Calculated properties

tetragonal Y4Au3Zn [P4/mmm, #123], -2% biaxial strain in the (001) plane
functional: HSE
remark: doubtful
energy relative to the unstrained cell: 8.839 meV/atom

tetragonal Ta2W2Co [I4/mmm, #139]
functional: r2SCAN+rVV10
remark: not the ground state
magnetic moment: 0.35 μB per atom

L10 iron platinum, +4.5% shear strain between [110] and [001]
functional: r2SCAN+SOC
calculated band gap: 0.00 eV

scheelite-type strontium molybdate(VI)
functional: HISS
electron effective mass: 2.37 electron masses

trigonal ordered Mg0.5Hg0.5S [P3m1, #156], at 2 GPa
functional: SCAN
electron effective mass: 0.15 electron masses

trigonal Sc9Al3O2 [P-3m1, #164], -3.6% uniaxial strain along [11-20]
functional: GGA-PBEsol
remark: doubtful: the average over energy may be far from the value at the Fermi level itself, and can even change the other way
density of states within about 0.4 eV of the Fermi level: 0.828 states/eV per atom

hexagonal V2GaB [P63/mmc, #194]
functional: PBEsol+DMFT
largest lasting moment of a d shell in the paramagnet: 0.064 μB
largest instantaneous moment of a d shell: 1.806 μB
mass enhancement of the quasiparticles: 1.212

tetragonal Cr5B3 [I4/mcm, #140], at 12 GPa
functional: r²SCAN
lattice constant a: 5.347 Å
lattice constant c: 9.741 Å
density: 6.975 g/cm³
mean distance to the nearest neighbour: 2.054 Å
shortest distance from Cr to its first shell of neighbours: 2.122 Å
longest distance from Cr to its first shell of neighbours: 2.225 Å
measured: Cr5B3 (tetragonal, I4/mcm) at ambient pressure: a = 5.473 Å

BeHgZn2Se4 [R3m]
functional: HSE
calculated smallest direct gap: 1.416 eV
hole mass (harmonic mean over directions): 0.362 m_e

rhombohedral GaSCl [R3m, #160]
functional: RPA@r2SCAN
formation energy: -1.13 eV per atom

La2MnZnAs2S2 [P-4m2], +0.5% biaxial strain in the (100) plane
functional: r²SCAN
calculated band gap: 0.41 eV

MgAu2CoC [P4/mmm]
functional: rev-vdW-DF2
volume: 14.3 Å³ per atom